First-principles data

gaseous CoHCl⁻ (triplet, anion of: chlorohydridocobalt) was studied in ωB97X-D3(BJ), where its Hirshfeld charge on the Co atom equals -0.27 e, its Hirshfeld charge on the H atom equals -0.25 e, its Hirshfeld charge on the Cl atom equals -0.49 e, its Hirshfeld spin population on the Co atom equals 1.97, its Hirshfeld spin population on the H atom equals 0.00 and its Hirshfeld spin population on the Cl atom equals 0.03.
Within PBE0-D3(BJ)//ωB97X-D3(BJ), the dissociative attachment process e + NbBr<sub>4</sub> → Br + NbBr<sub>3</sub>⁻ in the gas phase (remark: not checked against measurements) is found to have a thermochemical threshold energy at 0 K of 1.23 eV.
the hydrolysis of the Si–O bond of Si(CH<sub>3</sub>)<sub>3</sub>-OSiH<sub>3</sub> (a low-k organosilicate cluster model) in aqueous solution (pure water, 3 explicit water molecules added, direct reaction, no adduct formed) was studied in ωB97M-V/SMD//B3LYP-D4 (remark: this method missed its lab check), where its Gibbs energy of the reactant complex relative to the separated reactants (25 °C) equals 22.3 kJ/mol, its Gibbs energy of the transition state relative to the separated reactants (Si-O forms, Si-O breaks and 4 H transfers, 25 °C) equals 148.7 kJ/mol and its Gibbs energy of the product complex relative to the separated reactants (25 °C) equals 32.0 kJ/mol.
Within B3LYP-D4/C-PCM with 12 explicit outer waters, aqueous [Hf(OH)3(H2O)4]⁺ (pentagonal bipyramidal, singlet) is found to have a mean bond length from Hf to hydroxide of 2.067 Å, a mean bond length from Hf to water of 2.285 Å, a mean number of hydrogen bonds donated to the outer waters of 10 and a mean number of hydrogen bonds accepted from the outer waters of 4.
Within one-shot HSE06 on r2SCAN+rVV10 orbitals and geometries, a T-phase (P42/nmc) HfO<sub>2</sub> (112) film with 8 layers of metal ions and vacuum on both sides (Miller indices referred to a 3.6 × 3.6 × 5.2 Å cell, 2 H<sub>2</sub>O adsorbed per 36 Å² surface cell on each side) (remark: not checked against measurements) is found to have an energy of the crystal that it was cut from relative to the bulk monoclinic (P21/c) phase of 155.5 meV per cation.
Within DD-PBE0 on HSE06 geometries, the vacancy–vacancy complex (V<sub>C</sub>–V<sub>C</sub>) in 3C-silicon carbide (3C polytype, charge +1, spin 1/2, about Cs symmetry, nucleus: Si with 3 C at 1.87 to 1.91 Å and 1 Si at 2.63 Å, with the most spin, mean of 2 alike) is found to have a net spin on the atom (in its Voronoi cell) of 0.220 electrons.
oxygen vacancy in TaN(001)/a-Al<sub>2</sub>O<sub>3</sub>/TaN(001) stack (+4.8 O/nm²) (in a-Al<sub>2</sub>O<sub>3</sub>, 3.7 Å from the outermost atomic plane of the electrode at interface 2, coordinated by 3 Al, 8.0×10¹³ cm⁻²) was studied in r2SCAN (remark: one site in one model; includes a wider rearrangement of the stack; another form of the defect shifts it differently; only its sign was checked against measurements), where its shift of the electron barrier (positive if the effective work function rises) equals -0.51 eV.
The reaction [CH3O3S]* + Ru(tmm)(CO)3 → [CH3O3S]Ru(tmm)(CO)2* + CO (Ru(tmm)(CO)3 = tricarbonyl(trimethylenemethane)ruthenium) at a full inhibitor layer of methanesulfonic acid (bound by MeSO3H → CH3SO3* + ½ H2; 5.7 per nm²) on clean (0001) facet of Ru (1.57 nm² supercell, gas pressure 10 Pa) was studied in transition-state theory on r2SCAN+rVV10 (remark: not checked against measurements; a product has no bond to the surface, and might desorb; an unconfirmed saddle; with estimated vibrations), where its log10 of the reverse rate constant in s⁻¹ (250 °C) equals 4.6.
Within r2SCAN, an In atom (bonded to 4 O and 1 H; to 4 O without the defect; 1.96 Å from the defect) at interstitial H (charge -1; as H on metal; nearest metals Zn at 1.7 Å, In at 2.0 Å, Zn at 3.0 Å, In at 3.0 Å and Zn at 3.5 Å) in non-crystalline In–Ga–Zn oxide with [In]:[Ga]:[Zn] = 2:1:3 (remark: such values missed their lab check, which had only other elements; a learned potential made the glass; usually not the lowest form at this charge) is found to have a quadrupole coupling C_Q of ¹¹⁵In of -169 MHz and a field-gradient asymmetry η of 0.49.
The 96 O atoms in amorphous phase of InGaZnO<sub>4</sub> (270 K/ps quench) (pristine structure from quench run 2) was studied in HSE06 on r2SCAN geometries (remark: such values missed their lab check; a learned potential made the glass), where its mean size of the quadrupole coupling C_Q of ¹⁷O (over all) equals 4.21 MHz, its mean size of the quadrupole coupling C_Q of ¹⁷O (over the 57 bonded to 3 metals) equals 4.98 MHz and its mean size of the quadrupole coupling C_Q of ¹⁷O (over the 39 bonded to 4 metals) equals 3.09 MHz.
An O atom (bonded to 4 Zn; 2.97 Å from the defect) at interstitial H (charge -1; as H on metal; nearest metals Zn at 1.6 Å, Zn at 2.0 Å, Zn at 2.5 Å, Zn at 2.7 Å and Zn at 3.1 Å) in amorphous In-Ga-Zn oxide (In:Ga:Zn = 1:1:4) was studied in LAK on r2SCAN geometries (remark: such values missed their lab check; a learned potential made the glass; usually not the lowest form at this charge), where its quadrupole coupling C_Q of ¹⁷O equals -1.55 MHz.
Within r2SCAN+rVV10 with HSE06 band edges, interstitial chromium (Cr<sub>i</sub>) in tungstenite (tungsten disulfide) (P6<sub>3</sub>/mmc, No. 194) (best-case growth conditions for incorporation, μ_Cr = -0.61 eV with the elemental standard state as zero) (remark: a lower state may be missing; not checked against measurements) is found to have a formation energy with Fermi level at valence band top (charge +2) of 1.38 eV, a formation energy with Fermi level at valence band top (charge +1) of 1.44 eV and a formation energy with Fermi level in mid gap of 2.23 eV.
gaseous CFI⁺ (doublet, cation of: fluoroiodomethylene) was studied in ωB97X-D3(BJ), where its Hirshfeld charge on the C atom equals 0.26 e, its Hirshfeld charge on the F atom equals 0.14 e, its Hirshfeld charge on the I atom equals 0.59 e, its Hirshfeld spin population on the C atom equals 0.63, its Hirshfeld spin population on the F atom equals 0.12 and its Hirshfeld spin population on the I atom equals 0.24.
Within r2SCAN ΔSCF, an O atom (neighbours Ga at 1.86 Å (which has 4 O), Ga at 1.88 Å (4 O), Ga at 1.94 Å (6 O)) in amorphous Ga2O3 (defect-free, quenched sample 2) (remark: not checked against measurements; a learned potential made the glass) is found to have a core-level O 1s binding-energy shift (relative to its element's mean in the defect-free film) of 0.55 eV.
Within r2SCAN, a Zn atom (bonded to 3 O; 3.93 Å from the defect) at interstitial H (charge +1; as a hydroxyl; nearest metals Zn at 2.5 Å, Zn at 2.5 Å, Zn at 2.6 Å, Zn at 2.6 Å and Zn at 2.6 Å) in amorphous In-Zn oxide (In:Zn = 1:3) (remark: such values missed their lab check; a learned potential made the glass; includes a lasting rearrangement of the glass) is found to have a quadrupole coupling C_Q of ⁶⁷Zn of 47.4 MHz and a field-gradient asymmetry η of 0.51.
perovskite NaTaO3 ((001) film at +1% biaxial strain, space group P21/m, pseudocubic axes a ≤ b) was studied in r2SCAN+rVV10 (remark: not checked against measurements), where its lattice constant a equals 3.906 Å, its lattice constant b equals 3.906 Å, its lattice constant c equals 3.855 Å, its volume per formula unit equals 58.81 Å³, its mean bond angle at the anions that join octahedra equals 157.1 degrees and its largest deviation of a cell angle from 90° equals 0.6 degrees.
Within HSE06, gallium-site antimony (Sb<sub>Ga</sub>) in 3C-gallium phosphide (charge state +2) is found to have a distance from Sb to P (the 4 nearest P) of 2.48 Å and a stretching force constant between Sb and P (the 4 nearest P) of 7.9 eV/Å².
The reaction [C2H5O]* + Ru(EtCp)2 → EtCp* + [C2H5O]Ru(EtCp) (Ru(EtCp)2 = bis(ethylcyclopentadienyl)ruthenium) at a full inhibitor layer of ethanol (bound by EtOH → C2H5O* + ½ H2; 4.7 per nm²), less one molecule per cell, on clean (111) facet of Cu (1.48 nm² supercell, gas pressure 10 Pa) was studied in transition-state theory on rev-vdW-DF2//r2SCAN+rVV10 (remark: not checked against measurements; a lower path may exist; an inhibitor lifts off the surface, over an unknown barrier; from a constrained structure, not a true saddle; with estimated vibrations), where its log10 of the rate constant of the reaction from the adsorbed state in s⁻¹ (250 °C) equals -10.0.
the gas-phase reaction HfCpCl3 + Si(O)(OSiH3)2 → Hf(OSiCl(OSiH3)2)CpCl2 (second reactant: a molecular model of a silanone, which is an Si=O; surface modeled: silica) was studied in ωB97X-D3(BJ), where its Hf-Cl distance (broken bond, in the product) equals 4.36 Å, its Hf-Cl Mayer bond order (broken bond, in the product) equals 0.00, its Hf-O distance (new bond in the product) equals 1.95 Å, its Hf-O Mayer bond order (new bond in the product) equals 0.97, its Si-Cl distance (new bond in the product) equals 2.06 Å and its Si-Cl Mayer bond order (new bond in the product) equals 1.09.
One impact of a neutral 35 eV Ar atom on (2×1)-reconstructed silicon (100) surface with one fluorine atom bonded to each dimer atom (incident along the normal, on a line that passes 1.31 Å from Si 2.5 Å below the top and 0.63 Å from Si 3.9 Å below the top, slab at 0 K) was studied in RPBE on r2SCAN geometries (remark: not checked against measurements; one trajectory, not a mean), where its lasting energy change (of the relaxed slab holding the Ar and whatever left it, at rest, over the untouched slab and the free projectile) equals 5.78 eV.
Within harmonic transition-state theory on rev-vdW-DF2, the reaction Ti(N(CH3)2)2(HCl)(NH2)Cl* → Ti(N(CH3)2)2(NH2)Cl* + HCl* on N/Ti-terminated TiN(100) (remark: this method missed its lab check on barriers; freeing the products takes more than this barrier; only an estimate, as no saddle converged; a reactant or product has no intact minimum) is found to have a log10 of the forward rate constant in s⁻¹ (200 °C) of 11.0, a log10 of the forward rate constant in s⁻¹ (300 °C) of 11.3 and a log10 of the forward rate constant in s⁻¹ (400 °C) of 11.5.
A germanium monovacancy (V<sub>Ge</sub>) in rutile germanium dioxide (charge 0, spin 1, about Cs symmetry, nucleus: O with 3 Ge at 1.83 to 1.90 Å, 4.49 Å from the atom with the most spin, mean of 2 alike) was studied in PBEsol on HSE06 geometries (remark: a lower, rearranged state exists; the state is in doubt; the ground state is unsure), where its isotropic ¹⁷O hyperfine coupling a equals -4.18 MHz, its axial ¹⁷O hyperfine coupling b (A∥ = a + 2b) equals -1.17 MHz, its quadrupole coupling eQVzz/h of ¹⁷O equals 7.37 MHz and its net spin on the atom (in its Voronoi cell) equals 0.013 electrons.
polar orthorhombic (Pca21) Hf<sub>0.5</sub>Zr<sub>0.5</sub>O<sub>2</sub> with Sr on 6.25% of the cation sites and compensating vacancies on 3.12% of the O sites (no applied stress, random alloy modelled by one Hf<sub>15</sub>Zr<sub>15</sub>Sr<sub>2</sub>O<sub>62</sub> SQS, single-domain, axis convention: 1 the longest axis, 3 parallel to P on the fluorite-referenced branch) was studied in PBEsol (remark: not checked against measurements), where its piezoelectric constant e33 equals -1.36 C/m², its piezoelectric constant e31 equals -1.15 C/m², its piezoelectric constant e32 equals -1.73 C/m², its piezoelectric constant e15 equals -0.27 C/m² and its piezoelectric constant e24 equals 0.57 C/m².
Within r2SCAN-D4//PBE0-D3(BJ), the gas-phase reaction CuBr → Cu + Br is found to have a bond dissociation enthalpy at 298 K of 327.4 kJ/mol.